Computed values

We ran scalar-relativistic CCSD(T) on an isolated neutral Lu–Ir atom pair (lowest potential curve found, separated-atom asymptote set to zero) (remark: not checked against measurements; lacks spin-orbit coupling, which matters here; less sure, as one determinant describes the pair poorly) and found that its V(r = 1.2 Å) is 95.39 eV, its V(r = 1.3 Å) is 56.40 eV, its V(r = 1.4 Å) is 32.28 eV and its V(r = 1.5 Å) is 17.29 eV.
When an isolated pair of neutral Ca and Lu atoms (lowest electronic state found, relative to the separate atoms) is calculated with scalar-relativistic r2SCAN (remark: not checked against measurements), the V(r = 1.3 Å) is 40.60 eV, the V(r = 1.4 Å) is 27.63 eV, the V(r = 1.5 Å) is 18.92 eV, the V(r = 1.6 Å) is 13.04 eV, the V(r = 1.8 Å) is 6.389 eV and the V(r = 2 Å) is 3.141 eV.
When an isolated neutral Ca–Sc atom pair (lowest potential curve found, separated-atom asymptote set to zero) is calculated with scalar-relativistic r2SCAN (remark: not checked against measurements), the V(r = 1.1 Å) is 57.67 eV, the V(r = 1.2 Å) is 39.21 eV, the V(r = 1.3 Å) is 26.73 eV, the V(r = 1.4 Å) is 18.12 eV, the V(r = 1.5 Å) is 12.18 eV and the V(r = 1.6 Å) is 8.139 eV.
We ran scalar-relativistic Hartree-Fock on an isolated neutral B–Kr atom pair (lowest potential curve found, separated-atom asymptote set to zero) (remark: not checked against measurements) and found that its V(r = 0.9 Å) is 71.03 eV, its V(r = 1 Å) is 46.90 eV, its V(r = 1.1 Å) is 31.01 eV, its V(r = 1.2 Å) is 20.69 eV, its V(r = 1.3 Å) is 13.88 eV and its V(r = 1.4 Å) is 9.499 eV.
We ran scalar-relativistic LDA on an isolated neutral Fe–Os atom pair (lowest potential curve found, separated-atom asymptote set to zero) (remark: not checked against measurements; lacks spin-orbit coupling, which matters here) and found that its V(r = 1 Å) is 128.0 eV, its V(r = 1.1 Å) is 73.14 eV, its V(r = 1.2 Å) is 40.15 eV, its V(r = 1.3 Å) is 20.60 eV, its V(r = 1.4 Å) is 9.191 eV and its V(r = 1.5 Å) is 2.664 eV.
We ran scalar-relativistic LDA on an isolated pair of neutral He and Ga atoms (lowest electronic state found, relative to the separate atoms) (remark: not checked against measurements) and found that its V(r = 2.2 Å) is 0.059 eV, its V(r = 2.4 Å) is -0.006 eV, its V(r = 2.6 Å) is -0.031 eV and its V(r = 2.8 Å) is -0.035 eV.
When an isolated pair of neutral Fe and Tl atoms (lowest electronic state found, relative to the separate atoms) is calculated with scalar-relativistic Hartree-Fock (remark: not checked against measurements), the V(r = 0.35 Å) is 7563.1 eV, the V(r = 0.4 Å) is 5151.0 eV, the V(r = 0.45 Å) is 3636.7 eV, the V(r = 0.5 Å) is 2634.5 eV, the V(r = 0.6 Å) is 1419.9 eV and the V(r = 0.7 Å) is 790.9 eV.
We ran scalar-relativistic PBE0 on an isolated pair of neutral Ti and W atoms (lowest electronic state found, relative to the separate atoms) (remark: not checked against measurements; lacks spin-orbit coupling, which matters here) and found that its V(r = 1 Å) is 125.4 eV, its V(r = 1.1 Å) is 74.36 eV, its V(r = 1.2 Å) is 43.39 eV, its V(r = 1.3 Å) is 24.34 eV, its V(r = 1.4 Å) is 12.82 eV and its V(r = 1.5 Å) is 5.962 eV.
When an isolated neutral Kr–Xe atom pair (lowest potential curve found, separated-atom asymptote set to zero) is calculated with scalar-relativistic Hartree-Fock (remark: the same calculation in r2SCAN missed its lab check on noble gases' repulsion below 80 eV), the V(r = 0.7 Å) is 993.0 eV, the V(r = 0.8 Å) is 609.9 eV, the V(r = 0.9 Å) is 391.4 eV, the V(r = 1 Å) is 263.8 eV, the V(r = 1.1 Å) is 184.5 eV and the V(r = 1.2 Å) is 131.6 eV.
When an isolated neutral Co–Hg atom pair (lowest potential curve found, separated-atom asymptote set to zero) is calculated with scalar-relativistic r2SCAN (remark: not checked against measurements), the V(r = 0.8 Å) is 453.3 eV and the V(r = 0.9 Å) is 276.3 eV.
We ran scalar-relativistic Hartree-Fock on an isolated pair of neutral Mg and Se atoms (lowest electronic state found, relative to the separate atoms) (remark: not checked against measurements) and found that its V(r = 0.2 Å) is 7828.3 eV, its V(r = 0.25 Å) is 4922.8 eV, its V(r = 0.3 Å) is 3225.9 eV, its V(r = 0.35 Å) is 2187.2 eV, its V(r = 0.4 Å) is 1534.9 eV and its V(r = 0.45 Å) is 1115.1 eV.
When an isolated pair of neutral Mg atoms (lowest electronic state found, relative to the separate atoms) is calculated with scalar-relativistic ωB97M-V (remark: not checked against measurements), the V(r = 0.35 Å) is 972.5 eV, the V(r = 0.4 Å) is 698.2 eV, the V(r = 0.45 Å) is 521.2 eV, the V(r = 0.5 Å) is 404.5 eV, the V(r = 0.6 Å) is 267.7 eV and the V(r = 0.7 Å) is 163.2 eV.
We ran scalar-relativistic ωB97M-V on an isolated pair of neutral N and V atoms (lowest electronic state found, relative to the separate atoms) (remark: not checked against measurements) and found that its V(r = 0.35 Å) is 981.8 eV, its V(r = 0.4 Å) is 710.3 eV, its V(r = 0.45 Å) is 524.8 eV, its V(r = 0.5 Å) is 387.4 eV, its V(r = 0.6 Å) is 208.1 eV and its V(r = 0.7 Å) is 110.7 eV.
We ran scalar-relativistic PBE0 on an isolated pair of neutral As and Nb atoms (lowest electronic state found, relative to the separate atoms) (remark: not checked against measurements) and found that its V(r = 1.3 Å) is 43.36 eV, its V(r = 1.4 Å) is 27.26 eV, its V(r = 1.5 Å) is 16.72 eV, its V(r = 1.6 Å) is 9.539 eV, its V(r = 1.8 Å) is 1.181 eV and its V(r = 2 Å) is -2.137 eV.
We ran scalar-relativistic r2SCAN on an isolated neutral Zn–Cd atom pair (lowest potential curve found, separated-atom asymptote set to zero) (remark: not checked against measurements) and found that its V(r = 0.8 Å) is 405.5 eV, its V(r = 0.9 Å) is 256.9 eV, its V(r = 1 Å) is 164.8 eV, its V(r = 1.1 Å) is 105.5 eV, its V(r = 1.2 Å) is 67.19 eV and its V(r = 1.3 Å) is 43.27 eV.
When an isolated pair of neutral Be and Sb atoms (lowest electronic state found, relative to the separate atoms) is calculated with scalar-relativistic LDA (remark: not checked against measurements), the V(r = 0.125 Å) is 9316.3 eV, the V(r = 0.15 Å) is 6797.6 eV, the V(r = 0.2 Å) is 4025.2 eV, the V(r = 0.25 Å) is 2548.2 eV, the V(r = 0.3 Å) is 1681.0 eV and the V(r = 0.35 Å) is 1156.1 eV.
We ran scalar-relativistic PBE0 on an isolated pair of neutral Cr and Rb atoms (lowest electronic state found, relative to the separate atoms) (remark: not checked against measurements) and found that its V(r = 0.25 Å) is 9278.2 eV, its V(r = 0.3 Å) is 6116.2 eV, its V(r = 0.35 Å) is 4168.0 eV, its V(r = 0.4 Å) is 2848.5 eV, its V(r = 0.45 Å) is 2019.3 eV and its V(r = 0.5 Å) is 1482.3 eV.
When an isolated neutral Se–In atom pair (lowest potential curve found, separated-atom asymptote set to zero) is calculated with scalar-relativistic PBE0 (remark: not checked against measurements), the V(r = 1.4 Å) is 30.62 eV, the V(r = 1.5 Å) is 19.10 eV, the V(r = 1.6 Å) is 11.32 eV, the V(r = 1.8 Å) is 2.520 eV, the V(r = 2 Å) is -1.290 eV and the V(r = 2.2 Å) is -2.689 eV.
When an isolated neutral Mo–Xe atom pair (lowest potential curve found, separated-atom asymptote set to zero) is calculated with scalar-relativistic r2SCAN (remark: not checked against measurements), the V(r = 2.4 Å) is 1.673 eV, the V(r = 2.6 Å) is 0.804 eV, the V(r = 2.8 Å) is 0.382 eV, the V(r = 3 Å) is 0.173 eV, the V(r = 3.25 Å) is 0.053 eV and the V(r = 3.5 Å) is 0.003 eV.
When an isolated neutral Li–Ar atom pair (lowest potential curve found, separated-atom asymptote set to zero) is calculated with scalar-relativistic ωB97M-V (remark: not checked against measurements), the V(r = 0.6 Å) is 111.0 eV, the V(r = 0.7 Å) is 74.14 eV, the V(r = 0.8 Å) is 52.25 eV, the V(r = 0.9 Å) is 37.09 eV, the V(r = 1 Å) is 25.90 eV and the V(r = 1.1 Å) is 17.76 eV.
When an isolated neutral Co–Re atom pair (lowest potential curve found, separated-atom asymptote set to zero) is calculated with scalar-relativistic MP2 (remark: not checked against measurements; lacks spin-orbit coupling, which matters here; less sure, as one determinant describes the pair poorly), the V(r = 2 Å) is 1.006 eV.
When an isolated neutral K–La atom pair (lowest potential curve found, separated-atom asymptote set to zero) is calculated with scalar-relativistic LDA (remark: not checked against measurements), the V(r = 0.25 Å) is 10863.1 eV, the V(r = 0.3 Å) is 6997.7 eV, the V(r = 0.35 Å) is 4716.2 eV, the V(r = 0.4 Å) is 3315.5 eV, the V(r = 0.45 Å) is 2416.0 eV and the V(r = 0.5 Å) is 1795.7 eV.
We ran scalar-relativistic Hartree-Fock on an isolated neutral Rb–Hf atom pair (lowest potential curve found, separated-atom asymptote set to zero) (remark: not checked against measurements) and found that its V(r = 0.8 Å) is 558.0 eV, its V(r = 0.9 Å) is 351.5 eV and its V(r = 1 Å) is 228.2 eV.
We ran scalar-relativistic MP2 on an isolated neutral Ge–Y atom pair (lowest potential curve found, separated-atom asymptote set to zero) (remark: not checked against measurements; less sure, as one determinant describes the pair poorly) and found that its V(r = 1.6 Å) is 11.49 eV.
We ran scalar-relativistic r2SCAN on an isolated neutral K–In atom pair (lowest potential curve found, separated-atom asymptote set to zero) (remark: not checked against measurements) and found that its V(r = 2 Å) is 4.139 eV, its V(r = 2.2 Å) is 1.973 eV, its V(r = 2.4 Å) is 0.809 eV, its V(r = 2.6 Å) is 0.198 eV, its V(r = 2.8 Å) is -0.184 eV and its V(r = 3 Å) is -0.482 eV.
When an isolated pair of neutral B and Na atoms (lowest electronic state found, relative to the separate atoms) is calculated with scalar-relativistic LDA (remark: not checked against measurements), the V(r = 2 Å) is -0.696 eV and the V(r = 2.2 Å) is -1.126 eV.
We ran scalar-relativistic Hartree-Fock on an isolated neutral Co–Lu atom pair (lowest potential curve found, separated-atom asymptote set to zero) (remark: not checked against measurements) and found that its V(r = 1.3 Å) is 31.19 eV, its V(r = 1.4 Å) is 20.86 eV, its V(r = 1.5 Å) is 14.92 eV, its V(r = 1.6 Å) is 11.16 eV, its V(r = 1.8 Å) is 6.046 eV and its V(r = 2 Å) is 3.129 eV.
When an isolated neutral Ga–Kr atom pair (lowest potential curve found, separated-atom asymptote set to zero) is calculated with scalar-relativistic r2SCAN (remark: not checked against measurements), the V(r = 0.6 Å) is 1015.5 eV, the V(r = 0.7 Å) is 570.5 eV, the V(r = 0.8 Å) is 329.1 eV, the V(r = 0.9 Å) is 201.2 eV, the V(r = 1 Å) is 129.1 eV and the V(r = 1.1 Å) is 85.59 eV.
When an isolated pair of neutral Ru and Tl atoms (lowest electronic state found, relative to the separate atoms) is calculated with scalar-relativistic MP2 (remark: not checked against measurements; lacks spin-orbit coupling, which matters here), the V(r = 1.1 Å) is 185.8 eV, the V(r = 1.2 Å) is 121.8 eV, the V(r = 1.3 Å) is 80.03 eV, the V(r = 1.4 Å) is 52.21 eV, the V(r = 2 Å) is 1.715 eV and the V(r = 2.2 Å) is -1.141 eV.
We ran scalar-relativistic Hartree-Fock on an isolated neutral As–Tc atom pair (lowest potential curve found, separated-atom asymptote set to zero) (remark: not checked against measurements) and found that its V(r = 0.7 Å) is 659.3 eV, its V(r = 0.8 Å) is 405.0 eV, its V(r = 0.9 Å) is 258.5 eV, its V(r = 1 Å) is 167.5 eV, its V(r = 1.1 Å) is 109.5 eV and its V(r = 1.2 Å) is 71.66 eV.
We ran scalar-relativistic Hartree-Fock on an isolated neutral N–Zr atom pair (lowest potential curve found, separated-atom asymptote set to zero) (remark: not checked against measurements) and found that its V(r = 0.15 Å) is 9288.6 eV, its V(r = 0.2 Å) is 5442.3 eV, its V(r = 0.25 Å) is 3508.0 eV, its V(r = 0.3 Å) is 2320.5 eV, its V(r = 0.35 Å) is 1582.9 eV and its V(r = 0.4 Å) is 1114.4 eV.
When an isolated neutral As–Br atom pair (lowest potential curve found, separated-atom asymptote set to zero) is calculated with scalar-relativistic ωB97M-V (remark: not checked against measurements), the V(r = 0.25 Å) is 11672.5 eV, the V(r = 0.3 Å) is 7523.6 eV, the V(r = 0.35 Å) is 5026.1 eV, the V(r = 0.4 Å) is 3516.8 eV, the V(r = 0.45 Å) is 2509.7 eV and the V(r = 0.5 Å) is 1833.1 eV.